Simulation summary

optB88-vdW gives Li6CuAl (P-6m2, #187) an average volume per atom of 16.5 Å³/atom.
PBEsol gives Ge2Sn9C (P3m1) an average volume per atom of 29.5 Å³/atom.
PBE+U predicts that Ca2NiB2O6 (P21/c, #14) has an average volume per atom of 11.7 Å³/atom.
optB88-vdW predicts that MoTeSe (R3m, #160) (+3% equibiaxial strain in (0001)) has an average volume per atom of 25.0 Å³/atom.
MACE-MPA-0 (machine-learned potential) gives GeSi7 (P-43m) (+1% uniaxial strain along [111]) an average volume per atom of 20.9 Å³/atom.
PET-MAD-S 1.6 (machine-learned potential) gives Ga3As2Sb (P3m1, #156) (-2% equibiaxial strain in (0001)) an average volume per atom of 24.1 Å³/atom.
PBEsol gives indium(II) selenide (InSe) (Pnnm, #58) an average volume per atom of 25.5 Å³/atom.
PET-OMAD-S (machine-learned potential) gives GeTi (Pm-3m, #221) an average volume per atom of 15.7 Å³/atom.